{"formula": "Cs2Ag2TiTe4", "sg": "P42/mcm", "xc": "PET-MAD-S 1.6 (machine-learned potential)", "incompressibility [GPa]": 20}
{"formula": "Sr2AgO6I", "sg": "Fm-3m", "xc": "PBEsol", "calculated bandgap [eV]": 0.0}